Simulation summary

Calculations on Ga on the Al site neighboring a vacancy on the N sublattice (Ga(Al)–V(N)) in aluminum nitride (charge +2, spin 1/2, about Cs symmetry, nucleus: Al with 3 N at 1.83 to 1.84 Å, 3.39 Å from the atom with the most spin, mean of 2 alike) with DD-PBE0 on HSE06 geometries yield a ²⁷Al quadrupolar coupling constant of 24.9 MHz and an atomic spin population (Voronoi partitioning) of 0.184 electrons.
With PBEsol on HSE06 geometries, we obtain for Mo on the Al site (Mo(Al)) in sapphire (aluminum oxide) (charge +2, spin 1/2, about C1 symmetry, nucleus: Al with 6 O at 1.80 to 2.06 Å, 2.89 Å from the atom with the most spin) a ²⁷Al quadrupolar coupling constant of -3.14 MHz and an atomic spin population (Voronoi partitioning) of 0.006 electrons.